According to HSE06, the (11-20) face of trigonal Mg1 O3 Zn2 (P-3m1, no. 164) (7.5 Å film) has an electron affinity (EA) of 3.63 eV.
In the lab, Sb2Se3 (Pnma) shows an electron affinity of 4.15 eV. At the HSE06 level, the (010) surface of Sb2Se3 (P21/m) (8.0 Å film) shows an electron affinity (EA) of 3.68 eV.
According to r2SCAN, the (100) face of monoclinic Al2 As1 Ga4 Sb5 (C2, no. 5) (19.2 Å film) has an electron affinity (EA) of 4.11 eV.
At the r2SCAN level, the (100) surface of In4AlPAs4 (I-4m2) (4.2 Å film) shows an electron affinity (EA) of 3.51 eV.
According to r2SCAN, the (010) face of monoclinic As1 Bi3 Se3 (P2_1/m, no. 11) (8.4 Å film) has an electron affinity (EA) of 4.39 eV.
According to rVV10, a free-standing 2D crystal of monoclinic Ca1 O4 Sb2 (C2/m, no. 12) (1 layer) has an electron affinity (EA) of 2.34 eV.
At the LDA level, the Va_Te× defect (site 4 of 4) in a sheet of Ga6 S1 Se1 Te4 (60-atom cell) (remark: doubtful) shows an electron affinity (EA) of 4.44 eV.
Experiment gives Cd1 F2 (fluorite, Fm-3m) an electron affinity of 4 eV (single crystal, photoemission yield). According to PBEsol, the (110) face of tetragonal Cd1 F2 (P4_2/mnm, no. 136) (10.8 Å film) has an electron affinity (EA) of 5.47 eV.
At the PBEsol level, the (100) face of tetragonal Cl4 I1 Rb5 (I4/mmm, no. 139) (9.6 Å film) shows an electron affinity (EA) of 1.55 eV.
At the SCAN level, the (100) face of monoclinic Br1 H1 K2 O1 (P2_1/m, no. 11) (6.3 Å film) shows an electron affinity (EA) of 0.77 eV.
According to PBEsol, the (001) surface of KCl3 (P-1) (15.2 Å film) has an electron affinity (EA) of 4.68 eV.
According to PBEsol+D3, the (110) face of orthorhombic Ag2 Cd1 S2 Se2 Si1 (Fmm2, no. 42) (11.3 Å film) has an electron affinity (EA) of 4.90 eV.